DFT results

We ran DFT (r2SCAN) on Sc11Pd4Ga9 (Cmmm) and found that its first-neighbor distance r(Sc–Pd) is 2.65 Å, its distance between nearest gallium atoms is 2.77 Å, its first-neighbor distance r(Pd–Ga) is 2.78 Å and its first-neighbor distance r(Sc–Ga) is 2.89 Å.

We ran r2SCAN+rVV10 on Cs2CeAg2Se4 (C2/m) and found that its first-neighbor distance r(Ag–Se) is 2.64 Å, its first-neighbor distance r(Ce–Se) is 2.87 Å and its first-neighbor distance r(Cs–Se) is 3.59 Å.

We ran DFT (r2SCAN) on Sr2CaWN4 (Pmn2_1) and found that its first-neighbor distance r(W–N) is 1.84 Å, its first-neighbor distance r(Ca–N) is 2.25 Å and its first-neighbor distance r(Sr–N) is 2.40 Å.

When KCo4(PO4)3 (Pnnm) is calculated with r2SCAN+U, the first-neighbor distance r(P–O) is 1.51 Å, the first-neighbor distance r(Co–O) is 1.97 Å and the first-neighbor distance r(K–O) is 2.75 Å.